NiPt6Fe in P4/mmm, +2% biaxial strain in (001), no Poisson relaxation by GGA-PBEsol (remark: doubtful) -> spin polarization ratio near the Fermi energy -25.20 %
Ni9LaMg2 in R-3m by LAK (remark: doubtful) -> spin polarization ratio near the Fermi energy -59.12 %, largest single-site spin moment (m_max) 0.542 μ_B
Al4AgCoRu3 in Fmm2, +3.6% equibiaxial strain in (001) by GGA-PBEsol -> spin polarization ratio near the Fermi energy -37.19 %, largest single-site spin moment (m_max) 1.643 μ_B, E_strained − E_unstrained 21.34 meV per atom, mean in-plane normal stress in the tension-positive convention 7.078 GPa
Fe4CoAl2 in R-3m, at 2 GPa by GGA-PBEsol -> spin polarization ratio near the Fermi energy 20.12 %, largest single-site spin moment (m_max) 2.032 μ_B, magnetocrystalline anisotropy K per atom (K > 0 for an easy axis) 0.090 meV per atom, volumetric magnetocrystalline anisotropy K_mc (positive for easy axis, negative for easy plane) 1.295 MJ/m³, orbital moment of the most magnetic element 0.041 μ_B
Ca2FeN2 in C2/m by MS0 (remark: not the ground state) -> spin polarization ratio near the Fermi energy -53.69 %, largest single-site spin moment (m_max) 1.628 μ_B
MnTe2 in Fd-3m by LDA (VWN) (remark: doubtful: differences from other cells or methods may come from unequal k-meshes, smearings or other settings) -> spin polarization ratio near the Fermi energy -7.80 %
YFeB in P4/nmm, +2% biaxial strain in the (001) plane by GGA-PBEsol (remark: doubtful) -> spin polarization ratio near the Fermi energy -3.70 %, largest single-site spin moment (m_max) 0.094 μ_B, mean in-plane normal stress in the tension-positive convention 2.006 GPa
Co7In in Fm-3m by rSCAN -> spin polarization ratio near the Fermi energy -64.20 %, largest single-site spin moment (m_max) 1.881 μ_B
Gd3S2F4 in I4/mmm, -3% axial strain in the [001] direction by GGA-PBEsol -> spin polarization ratio near the Fermi energy -97.85 %, largest single-site spin moment (m_max) 6.746 μ_B, E_strained − E_unstrained 5.315 meV per atom, uniaxial stress (+ tensile, − compressive) -3.573 GPa
Co2CaGe2 in I4/mmm, in the CaCo2Sn2 lattice by GGA-PBEsol -> spin polarization ratio near the Fermi energy 23.37 %, largest single-site spin moment (m_max) 0.178 μ_B
AlCuZr in Imma by r²SCAN -> spin polarization ratio near the Fermi energy -4.53 %, Voigt–Reuss–Hill shear modulus 81.28 GPa, modulus of elasticity (Hill average) 200.9 GPa, ν_VRH 0.236, v_L (polycrystal) 6.162 km/s, transverse elastic wave velocity in the polycrystal 3.623 km/s
Ga2Mn2Se5 in P-3m1 by DFT-LDA (remark: not the ground state; doubtful) -> spin polarization ratio near the Fermi energy -7.11 %